[mBJ] hexagonal SrHOF in P63mc, hexagonal, shear strain of +4.5% between the [1-100] and [11-20] directions: calculated smallest direct gap = 8.114 eV
[GGA-PBEsol] monoclinic CsIBr6 in C2/m, monoclinic: volume = 38.7 Å³/atom